{"formula": "WN", "sg": "P63/mmc", "case": "neutral W vacancy (site 2 of 2), 32-atom cell", "xc": "vdW-DF", "DOS within ~0.4 eV of EF [states/eV per atom]": 0.318}